Within r2SCAN+rVV10, SiC (P$\bar{6}$m2) (uniaxial [0001] strain of -1%) is found to have a strain averaged over the two transverse directions of 0.003 %.

Within r²SCAN, Ga$_3$BP$_4$ (R3m) (uniaxial [0001] strain of -2%) is found to have a strain averaged over the two transverse directions of 0.404 %.